Crystal	Space group	Theory	Remark	Result
cubic Na3SbSe3	P2_13	DFT-LDA	-	volume 24 Å³/atom
orthorhombic ordered MoS1.5Te0.5	Imm2	PET-OMat-S (machine-learned potential)	doubtful: it includes the strain energy of another functional's geometry	energy of formation -0.7 eV/atom